First-principles data

r²SCAN predicts that BaCu4Ga2 (No. 140) has a wavelength (dip in reflectance) of 420 nm and a reflectance (dip in reflectance) of 44 %.